Crystal; Symmetry; Case; Theory; Theoretical direct band gap [eV]
orthorhombic As₃In₄P; Amm2; -; B3PW91; 0.886
Li3Bi; P63/mmc; +0.8% uniaxial strain along [11-20]; LDA; 1.075